formula & symmetry & method & result \\
\hline
Ta3NbC4 & Cmmm & DFT-r2SCAN & spin polarisation of the current, negative for the minority spin 0.00 %; lowest plasma frequency of any direction 7.02 eV; highest plasma frequency of any direction 7.48 eV; resistivity times mean free path 8.2 10⁻¹⁶ Ω m²; resistivity times mean free path, along the best axis 7.8 10⁻¹⁶ Ω m²; resistivity times mean free path, along the worst axis 8.7 10⁻¹⁶ Ω m² \\
Hf$_2$O (hafnium oxide) & Pnnm, #58 & DFT-r2SCAN & spin polarisation of the current, negative for the minority spin 0.00 %; lowest plasma frequency of any direction 2.47 eV; highest plasma frequency of any direction 3.69 eV; resistivity times mean free path 25.5 10⁻¹⁶ Ω m²; resistivity times mean free path, along the best axis 19.4 10⁻¹⁶ Ω m²; resistivity times mean free path, along the worst axis 39.4 10⁻¹⁶ Ω m² \\
Pt$_3$Au intermetallic & Pm-3m, #221 & DFT-r2SCAN & spin polarisation of the current, negative for the minority spin 0.00 %; lowest plasma frequency of any direction 6.89 eV; highest plasma frequency of any direction 6.89 eV; resistivity times mean free path 6.5 10⁻¹⁶ Ω m²; resistivity times mean free path, along the best axis 6.5 10⁻¹⁶ Ω m²; resistivity times mean free path, along the worst axis 6.5 10⁻¹⁶ Ω m² \\
A15 Nb3Ga & Pm-3n & DFT-r2SCAN & spin polarisation of the current, negative for the minority spin 0.00 %; lowest plasma frequency of any direction 4.58 eV; highest plasma frequency of any direction 4.58 eV; resistivity times mean free path 7.6 10⁻¹⁶ Ω m²; resistivity times mean free path, along the best axis 7.6 10⁻¹⁶ Ω m²; resistivity times mean free path, along the worst axis 7.6 10⁻¹⁶ Ω m² \\
Sb$_4$As$_3$ & R-3m, #166 & r²SCAN+rVV10 & spin polarisation of the current, negative for the minority spin 0.00 %; root-mean-square Fermi velocity 6.81 10⁵ m/s; lowest plasma frequency of any direction 2.01 eV; resistivity times mean free path 83.7 10⁻¹⁶ Ω m²; resistivity times mean free path, along the best axis 75.2 10⁻¹⁶ Ω m²; resistivity times mean free path, along the worst axis 88.8 10⁻¹⁶ Ω m² \\
Y$_4$GeTe$_3$ & R-3m, #166 & DFT-r2SCAN & spin polarisation of the current, negative for the minority spin 0.00 %; lowest plasma frequency of any direction 2.64 eV; highest plasma frequency of any direction 3.55 eV; resistivity times mean free path 27.8 10⁻¹⁶ Ω m²; resistivity times mean free path, along the best axis 24.1 10⁻¹⁶ Ω m²; resistivity times mean free path, along the worst axis 40.3 10⁻¹⁶ Ω m² \\
CaIrB (calcium iridium boride) & Pnma, #62 & DFT-r2SCAN & spin polarisation of the current, negative for the minority spin 0.00 %; lowest plasma frequency of any direction 1.53 eV; highest plasma frequency of any direction 5.55 eV; resistivity times mean free path 18.4 10⁻¹⁶ Ω m²; resistivity times mean free path, along the best axis 8.3 10⁻¹⁶ Ω m²; resistivity times mean free path, along the worst axis 96.7 10⁻¹⁶ Ω m² \\
SrBi$_3$O$_7$ (strontium bismuth oxide) & Pnma, #62 & DFT-r2SCAN & spin polarisation of the current, negative for the minority spin -7 %; lowest plasma frequency of any direction 0.28 eV; highest plasma frequency of any direction 1.91 eV; resistivity times mean free path 56.6 10⁻¹⁶ Ω m²; resistivity times mean free path, along the best axis 31.7 10⁻¹⁶ Ω m²; resistivity times mean free path, along the worst axis 962.5 10⁻¹⁶ Ω m² \\